Simulation summary

corundum-type gallium sesquioxide, lithium at an interstitial site, charge state +1
functional: DFT (PBEsol)
distance from Li to O (the 6 nearest O): 2.02 Å
stretching force constant between Li and O (the 6 nearest O): 0.6 eV/Å²
distance from Li to Ga (the 2 nearest Ga): 2.23 Å
stretching force constant between Li and Ga (the 2 nearest Ga): 5.6 eV/Å²